Within HSE06 on r2SCAN geometries, a single interstitial Ca atom in a-TiO₂ (in charge state +2, mean value across supercells) (remark: not checked against measurements; a learned potential made the glass; a lower path may be missing) is found to have an activation barrier for moving 10 Å from the ground-state site of 2.96 eV.
[Fe(NO₃)(OH)(H₂O)₄](aq) (octahedral, quintet, ligand bound by 1 O; ligand, in any protonation state: nitrate) was studied in ωB97M-V/SMD//B3LYP-D4 with no outer waters, where its WBI(Fe–O_ligand) equals 0.12, its Wiberg index for the iron–hydroxide bond equals 0.38, its minimum Fe–water Wiberg bond order equals 0.12 and its largest Fe–water Wiberg bond order equals 0.14.
Within rev-vdW-DF2, IrF6 adsorbed on Al/Ir-terminated IrAl(110) precovered with 15.6 Ir per nm² (1.02 nm² cell) (remark: this method missed its lab check on clean surfaces) is found to have an adsorption energy ΔE_ads (exothermic negative) of -2.40 eV.
ZB Al₀.₆₇Sc₀.₃₃N containing 4.17% calcium and 4.17% hafnium (cation basis) (unstressed, disorder represented by a single Al₂₈Sc₁₆Hf₂Ca₂N₄₈ quasirandom cell) was studied in r²SCAN (remark: not checked against measurements), where its a equals 4.595 Å.
Within RPBE//r2SCAN+rVV10, the etch step (*Si)2(*SiF)GeF → the surface without it + GeF2(g) (GeF2 leaving, with its neighbour's F; Ge in place of the reacting Si atom) on Si(100)-(2×1):F with one F on each dimer atom (1.18 nm^2 surface supercell) (remark: r2SCAN+rVV10 missed its lab check on barriers; for the first to leave a perfect terrace; the products lie above the transition state; the saddle covers only part of the step) is found to have an energy barrier of 1.98 eV.
La incorporated on the Hf sublattice in orthorhombic HfO₂ (Pca2₁) (charge 0, spin 1/2, about C1 symmetry, nucleus: Hf with 7 O at 2.02 to 2.25 Å, 2.1 Å from the atom with the most spin, mean of 2 alike) was studied in HSE (remark: a lower, rearranged state exists; the electron may be partly the host's own; the isotropic part lacks core polarization), where its ¹⁷⁷Hf Fermi contact hyperfine interaction equals -24.7 MHz and its axial part (A∥ − A_iso)/2 of the ¹⁷⁷Hf hyperfine tensor equals -0.96 MHz.
Within r2SCAN-D4/SMD//B3LYP-D4 with 12 explicit outer waters, the reaction [In(C₁₀H₁₃N₂O₈)(H₂O)] + H₂O ⇌ [In(C₁₀H₁₂N₂O₈)(H₂O)₂]⁻ + H⁺ in aqueous solution (ligand, in any protonation state: ethylenediaminetetraacetate) (remark: the same calculation in ωB97M-V/SMD missed its lab check; the method's mean absolute error on like measurements is 2.6 log units) is found to have a −log₁₀ K_a (T = 25 °C) of 2.0.
Ga_Al at the fcc Al Σ9 (221)[11̄0] symmetric tilt grain boundary (one Ga atom per 0.48 nm² of GB area, tension normal to the GB at 0 K, lateral lattice parameters fixed, 80-site bicrystal, minimum width 5.6 Å, GB spacing 14 Å) was studied in GGA-PBEsol (remark: not checked against measurements; a rearranged structure's, as it gave way in part first, so it may depend much on the loading steps; usually a few % past an instability), where its highest normal stress reached in ideal tensile deformation equals 9.7 GPa.
Be on Ga's site next to Ca on Ga's site in wurtzite GaN (P63mc) (in its lowest form at each charge) was studied in r²SCAN (remark: not checked against measurements), where its minimum eigenvalue of the elastic dipole tensor P(q = -1), electron chemical potential at the VBM (positive for a defect that expands the host) equals 2.6 eV, its middle principal elastic dipole moment at charge -1, Fermi level at VBM (sign convention: positive expands the crystal) equals 3.9 eV and its largest elastic dipole eigenvalue at charge -1, Fermi energy at the valence-band maximum (positive if the lattice expands) equals 5.5 eV.
Within GGA-PBEsol, Co diffusion along the coincidence interface of Cu(111) with Ta-terminated trigonal Ta2N(0001) (surface cell ratio 13:9, misorientation 13.9°, ε1 = -1.2% and ε2 = -1.2% in Ta₂N) (remark: the same calculation in r2SCAN missed its lab check; an idealized interface) is found to have an energy difference between substitutional Co and the most stable state of Co there of 0.00 eV and an energy difference between the substitutional Co–vacancy pair on Cu sites and the most stable state of Co there of 0.32 eV.
Within r2SCAN+rVV10//rev-vdW-DF2, the dissociation of adsorbed Si₃H₈ into adsorbed SiH₃SiHSiH₃ and H on the Cl-covered, Si-terminated Mo₃Si(110) surface (8.9 Cl nm⁻²) (cell cross-section 1.35 nm^2) (remark: the same calculation in rev-vdW-DF2 missed its lab check on clean surfaces' barriers; the saddle has no imaginary mode on a rigid slab; the layer rearranges into a higher form than its reference, and a lower one may exist; the barrier may be too low, as DFT didn't follow the whole path; the saddle is mainly another motion than the bond's breaking; it binds differently on the clean surface) is found to have a TS energy shift, covered minus clean surface, gas-referenced of 3.81 eV.
Within ωB97X-D3(BJ), gaseous Si(OCH3)(OH)3 is found to have a permanent dipole moment of 0.38 D.
Within LC-ωPBE-D3(BJ)/SMD//B3LYP-D4, the aqueous cleavage of the Si-O bond of Si(OH)2-O in the ring Si(OH)2O(SiH2O)4 (a cluster model of SiO2) by two HF (with 3 extra water molecules treated explicitly, 1 mol L⁻¹ preassembled etchant, via an associative pathway) (remark: this method missed its lab check) is found to have a Gibbs free energy of the reactant complex relative to the separated reactants at 25 °C of 27.4 kJ/mol, a ΔG‡(TS1) relative to separated reactants (Si–F formation + 2 H transfers, 25 °C) of 53.4 kJ/mol, a G_rel of the 1st intermediate (adduct, T = 25 °C, referenced to separated reactants) of 39.3 kJ/mol, a relative free energy of the second transition structure (H transfer) at 25 °C, with the sum of the isolated reactants set to zero of 44.0 kJ/mol, a Gibbs free energy of the second intermediate (adduct) relative to the separated reactants at 25 °C of 39.6 kJ/mol and a product-complex free energy at 25 °C, referenced to the free reactants of 18.9 kJ/mol.
Diffusion of interstitial Nb in hexagonal ZrB₂ (P6/mmm) was studied in optB86b-vdW on r2SCAN geometries (remark: not checked against measurements; may not be converged with the cell's size), where its highest saddle-point energy along the Nb diffusion path relative to bulk Nb equals 14.43 eV.
An In atom (bonded to 5 O; to 6 O without the defect; 2.60 Å from the defect) at an O vacancy holding one H (charge +1; as H on metal; the missing O was bonded to 3 In; nearest metals In at 2.2 Å, In at 2.5 Å, In at 2.6 Å, In at 2.8 Å and Ga at 3.0 Å) in a-In-Ga-O (cation ratio In:Ga = 3:1) was studied in HSE06 on r2SCAN geometries (remark: such values missed their lab check, which had only other elements; a learned potential made the glass), where its C_Q(¹¹⁵In) equals 277 MHz.
the reaction HCOOH* → HCO* + OH* on Ru(0001) precovered with 1.9 (MeCp) per nm² (cell cross-section 1.59 nm^2) was studied in harmonic transition-state theory on optB88-vdW//rev-vdW-DF2 (remark: the same calculation in rev-vdW-DF2 missed its lab check on clean surfaces' barriers), where its log10(k_f/s⁻¹) at 200 °C equals 9.5, its log10(k_f/s⁻¹) at 300 °C equals 9.9 and its log10(k_f/s⁻¹) at 400 °C equals 10.3.
Within PBEsol ΔSCF on HSE06 geometries, a Si atom (bonded to 4 O at 1.60 to 1.75 Å; 2.5 Å from the defect's centre; 4.6 Å into the amorphous SiO2 from the interface at the Si face (0001) of 4H-SiC) at an O vacancy (charge +2; 5.4 Å into the amorphous SiO2 from the interface at the C face (000-1) of 4H-SiC) in a stack of nitrided SiO2 on the polar faces of 4H-SiC (remark: atoms' shifts narrowly missed their lab check; one small model of the interface; not converged with the cell's size; the frozen core made Si's shifts 12% too large in test molecules) is found to have a Si 2p binding energy shift with respect to the same atom without the defect of 1.20 eV, a Si 2p ΔBE, initial-state part (with defect minus without, same atom) of 1.33 eV and a screening part of the defect-induced Si 2p core-level shift (same atom, with vs. without the defect) of -0.13 eV.
Within RPBE//rev-vdW-DF2, the reaction Ta(CH3O)4(NH)* → Ta(CH3OH)(CH3O)3N* on N-terminated ε-TaN(10-11) is found to have an activation energy (E_a) relative to the adsorbed reactant state of 1.16 eV.
Ni substituting for Si at the coincidence interface of C54 TiSi2(001) with Si-terminated 3C-SiC(111) (one solute atom per 0.59 nm², matched at 3:7 surface cells, rotated by 10.7°, SiC strained by 1.6% and 1%, with a the shortest axis and c the longest) was studied in RPBE (remark: the same calculation in r2SCAN missed its lab check; an idealized interface, with no sites tried inside the SiC; includes a transfer of charge that parted faces wouldn't have), where its Rice-Wang change in cleavage work per impurity atom (negative when embrittling), impurity left on the SiC side of the cleaved interface equals 1.75 eV.
titanium-doped GaAs (F-43m) with a dopant concentration of 6.9×10²⁰ atoms/cm³ (3.12% of the gallium replaced) (neutral dopants in a periodic supercell, lattice constants fixed at the undoped r2SCAN values, -42m site symmetry, without SOC) was studied in LAK on r2SCAN geometries (remark: not checked against measurements; another form is close in energy, and other methods may prefer it), where its L-valley offset from the conduction band edge in the undoped material equals 0.269 eV and its L-valley energy relative to the conduction band edge (doped minus undoped) equals -0.032 eV.
Within rev-vdW-DF2, HCOOH on Ir(111) in the presence of preadsorbed EtCp (1.2 ligands/nm²) (cell cross-section 1.61 nm^2) (remark: this method missed its lab check on clean surfaces; the clean surface's cell may differ in width) is found to have an adsorption energy difference from the bare surface (positive if weaker) of 0.10 eV.
Within GGA-PBEsol, randomly placed Cu atoms on Ti sites in TiN (Fm-3m) (2.9 per 100 lattice sites, or 6% of the Ti sites) is found to have a density of states at the Fermi level of 0.38 states/(eV atom).
A Ga atom (neighbours O at 1.86, 1.88 and 1.92 Å; nearest metal Zn at 2.77 Å; 1.89 Å from the defect) with the most spin in its sphere at an O vacancy holding one H (charge 0; as H on metal; the missing O was bonded to 1 Ga and 2 Zn; nearest metals Zn at 1.6 Å, Ga at 1.9 Å, Zn at 1.9 Å, Ga at 3.3 Å and Ga at 3.4 Å) in amorphous Ga-Zn oxide (Ga:Zn = 1:1) was studied in LAK on r2SCAN geometries (remark: a learned potential made the glass; this form is never the stable one in HSE06), where its s-orbital spin population in the atom's PAW sphere equals 0.167 electrons, its spin-up minus spin-down p occupancy of the atom's PAW sphere equals 0.117 electrons and its d spin density integrated over the atom's PAW sphere equals 0.002 electrons.
Within r2SCAN on r2SCAN+rVV10 geometries, a freestanding (001)-oriented ZrO₂ thin film 6 cation layers thick, cut from the ferroelectric orthorhombic Pca2_1 phase (c-axis polarization, (1×2) surface cell, passivated with 2 OH⁻ at the positive polar face and 2 H⁺ at the negative polar face, 1 Y on Zr sites plus 1 H interstitials in a 53 Å² cell, dopants in the top cation layer at the negative polar face) (remark: the same calculation in r2SCAN+rVV10 missed its lab check) is found to have a segregation energy ΔE_seg (zero for Y at the film centre, negative = more stable) of -1.310 eV per Y.
An added Sb atom (bonded to 1 O at 2.01 Å and 2 Si at 2.54 to 2.56 Å; 0.3 Å into the Si from the Si/SiO2 interface at the channel's upper face) at a Si dangling bond (backed by two Si and one O) with Sb in place of the Si (charge 0; 0.3 Å into the Si from the Si/SiO2 interface at the channel's upper face) in a stack of HfO₂/SiO₂ gate stack on Si(001) was studied in r2SCAN ΔSCF on HSE06 geometries (remark: atoms' shifts narrowly missed their lab check; one small model of the interface), where its difference of the Sb 3d binding energy from that of gaseous SbH3 (the solid's counted from the valence band maximum of Si, and the gas's from the vacuum level) equals -7.17 eV.
Within CCSD(T)//ωB97X-D3(BJ), the gas-phase dissociative ionization e⁻ + BCl2(NHtBu) → BCl2⁺ + NHtBu + 2 e⁻ (remark: not checked against measurements) is found to have a minimum energy thermochemically required for the reaction at 0 K of 12.92 eV.
Within CCSD(T)//ωB97X-D3(BJ), the gas-phase ion-pair formation e⁻ + AuMe3(PMe3) → AuMe2(PMe3)⁺ + CH3⁻ + e⁻ (remark: not checked against measurements) is found to have a minimum energy thermochemically required for the reaction at 0 K of 8.27 eV.
Within PW6B95-D3(BJ)//ωB97X-D3(BJ), the gas-phase reaction CoCp2 + C6H5OH → Co(OC6H5)Cp + CpH (second reactant: a molecular model of a phenolic hydroxyl; surface modeled: an oxidised carbon mask, or a resist) (remark: not checked against measurements; part of the path wasn't followed, so the barrier may be higher) is found to have a H(TS) − H(separated reactants) at 298 K on the doublet (S = 1/2) surface of 94.6 kJ/mol.
Within G0W0@ωB97X-D3(BJ)//ωB97X-D3(BJ), gaseous ScCl2(OtBu) (name: (tert-butoxo)dichloroscandium) (remark: not checked against measurements) is found to have a negative of the energy of occupied level 1 relative to vacuum, counted from the highest, degenerate levels grouped of 10.8 eV, a negative of the energy of occupied level 2 relative to vacuum, counted from the highest, degenerate levels grouped of 11.1 eV, a negative of the energy of occupied level 3 relative to vacuum, counted from the highest, degenerate levels grouped of 11.5 eV, a negative of the energy of occupied level 4 relative to vacuum, counted from the highest, degenerate levels grouped of 11.6 eV, a negative of the energy of occupied level 5 relative to vacuum, counted from the highest, degenerate levels grouped of 12.1 eV and a negative of the energy of occupied level 6 relative to vacuum, counted from the highest, degenerate levels grouped of 12.5 eV.
the fragmentation of surface-bound Ni(CH₂CHCH₂)₂ into surface-bound Ni(CH₂CHCH₂) and CH₂CHCH₂ on NiAl(110) with Al/Ni termination and a pre-existing Ni adlayer of 22.4 atoms nm⁻² (cell cross-section 0.94 nm^2) was studied in r2SCAN+rVV10//rev-vdW-DF2 (remark: the same calculation in rev-vdW-DF2 missed its lab check on clean surfaces' barriers; the barrier may be too high, as the path starts above the reactants' lowest state; the saddle has no imaginary mode on a rigid slab; the surface itself rearranges; may include the slab's own magnetism; the layer rearranges into a higher form than its reference, and a lower one may exist; the saddle is mainly another motion than the bond's breaking), where its E_TS − E(gas-phase reactant) equals -3.17 eV.
An O atom (bonded to 3 In and 1 Ga; 2.39 Å from the defect) at interstitial H (charge -1; as H on metal; nearest metals In at 1.8 Å, In at 2.0 Å, In at 2.1 Å, Ga at 3.2 Å and In at 3.5 Å) in amorphous In-Ga oxide (In:Ga = 2:1) was studied in r²SCAN (remark: not checked against measurements; a learned potential made the glass; usually not the lowest form at this charge; without the cell's charged background, about 0.2 eV higher per unit of positive charge; with the core hole its sign may differ), where its initial-state O 1s core-level binding energy shift relative to the O average in the defect-free film equals 0.25 eV and its initial-state ΔBE(O 1s) vs. the same atom without the defect equals -0.23 eV.
The complex formed by W incorporated on the Hf sublattice and H in an interstitial position in ordered Hf₀.₅Zr₀.₅O₂ (Pc) (polar orthorhombic phase, Hf and Zr in alternate (001) planes, charge -2, spin 1/2, about C1 symmetry, nucleus: Zr with 7 O at 2.03 to 2.35 Å, 3.76 Å from the atom with the most spin) was studied in r2SCAN on HSE06 geometries (remark: hardly checked against measurements for such a metal; the isotropic part is numerically unsure by about 3 MHz; the isotropic part lacks core polarization; in a test radical the isotropic part was over 25% off the all-electron value), where its ⁹¹Zr Fermi contact term A_iso equals -7.13 MHz.